Simulation summary

InGaZnO4 (indium gallium zinc oxide) (P2/m), Sb replacing Ga (SbGa), no cation disorder, net spin moment per supercell 0 μB in charge state +2 and 1 μB in charge state +1 by r²SCAN + one-dimensional multiphonon theory with HSE06 coupling (remark: one charge is never the lowest (negative U); from an extrapolated curve; other routes probably dominate; such values missed their lab check badly, and real capture can be far faster) → direct multiphonon capture cross-section at 300 K (hole capture at charge +1) 2.5e-23 cm²
SiO2 on strained Si0.75Ge0.25(001), lattice-matched in-plane to Si, Si dangling bond (backed by two Si and one Ge, a centre of the Pb family) near the interface, 0.9 Å into the Si0.75Ge0.25 from interface 1, total charge 0, reaction: Si-Cl + H2O → Si-OH + HCl by DFT (r2SCAN) (remark: one path at one site in one model; not checked against measurements) → forward barrier 0.67 eV, reverse barrier 0.20 eV, reaction energy (final less initial state) 0.48 eV
reaction Ru(tmm)(CO)* → Ru(tmm)* + CO* on Ru(10-11), tmm: trimethylenemethane by harmonic transition-state theory on rev-vdW-DF2 (remark: this method missed its lab check on barriers) → log10 of the forward rate constant in s⁻¹ (200 °C) 10.7, log10 of the forward rate constant in s⁻¹ (300 °C) 11.1, log10 of the forward rate constant in s⁻¹ (400 °C) 11.3, log10 of the backward rate constant in s⁻¹ (300 °C, per site at unit coverages) 10.0
transition state of hydrogen in-diffusion at the (111) surface of iridium, the most weakly bound atom of an adsorbed layer of 10.3 H atoms/nm² (6 per cell), with the others left on the surface, between its most stable site up to 2.15 Å deep and that 2.15 to 4.3 Å deep by rev-vdW-DF2 → vibrational frequency of H in the fixed host (lower of two modes across the path) 1705 cm⁻¹, vibrational frequency of H in the fixed host (higher of two modes across the path) 1721 cm⁻¹
6-atom ruthenium cluster supported on monolayer PtSe2 in the 1T phase, lowest-energy structure found, unreacted with the surface by r²SCAN+rVV10 (remark: this method missed its lab check; rests on an intact structure that is metastable against reacting with the surface) → binding energy per atom against isolated adatoms (positive if bound) 1.11 eV, energy to detach one atom as an isolated adatom 1.97 eV, energy per atom relative to the bulk metal 2.53 eV, binding energy per atom against free atoms (positive if bound) 4.14 eV, energy to split into adsorbed clusters of 4 and 2 atoms 3.38 eV, energy to split into adsorbed clusters of 3 and 3 atoms 3.53 eV
clean (-111)-oriented monoclinic HfO2 surface, Zn atom (bonded to 2 C, and to 2 O of the surface) of intact adsorbed ZnEt2, at a coverage of 0.76/nm² by HSE06 ΔSCF on r²SCAN+rVV10 geometries (remark: its lab check passed, but had no case like this; its calibration, in a metal, may not carry over) → core-level Zn 2p3/2 binding energy (from the vacuum level of the adsorbate-free surface, calibrated to one measured line) 1026.39 eV
reaction Co(Me-amd)* → Co(CH3NC(CH3)NCH2)* + H* on Al/Co-terminated CoAl(110), Me-amd: N,N'-dimethylacetamidinate by harmonic transition-state theory on RPBE//rev-vdW-DF2 → log10 of the forward rate constant in s⁻¹ (200 °C) 10.0, log10 of the forward rate constant in s⁻¹ (300 °C) 10.5, log10 of the forward rate constant in s⁻¹ (400 °C) 10.9
SrTiO3/SrSnO3 superlattice (perovskite structure, (111) orientation), C2/m structure, 3/1 cation layers per period, no external stress, a ≤ b ≤ c in pseudocubic notation by r²SCAN+rVV10 (remark: not checked against measurements) → lattice constant a 3.920 Å, lattice constant b 3.938 Å, lattice constant c 3.938 Å, volume per formula unit 60.78 Å³, mean bond angle at the anions that join octahedra 168.6 degrees, largest deviation of a cell angle from 90° 0.3 degrees
(0001) twin boundary in WC-type WC by PBEsol + spin-orbit coupling + Landauer transport (remark: the same calculation in r2SCAN missed its lab check on pure metals' clean boundaries) → specific resistance 16.6 fΩ m², mean electron reflection probability 79.1 %, Landauer conductance per area 0.04759 ×10¹⁵ S/m²
CHCHCC* → C2H2* + C2* on Mo(110) by harmonic transition-state theory on RPBE//rev-vdW-DF2 → log10 of the forward rate constant in s⁻¹ (200 °C) 9.8, log10 of the forward rate constant in s⁻¹ (300 °C) 10.3, log10 of the forward rate constant in s⁻¹ (400 °C) 10.7, log10 of the backward rate constant in s⁻¹ (300 °C, per site at unit coverages) 0.5
reactant complex of the gas-phase oxidative addition Ru(CH3)Cp(CO) + HCl → RuH(CH3)CpCl(CO), calculated as a singlet by ωB97M-V//ωB97X-D3(BJ) (remark: not checked against measurements) → enthalpy at 298 K relative to the separated reactants -49.0 kJ/mol
gaseous CuCl(NMe3), name: chloro(trimethylamine)copper by ωB97X-D3(BJ) → Cu-Cl distance 2.090 Å, Cu-N distance 1.965 Å, Cl-Cu-N angle 180 degrees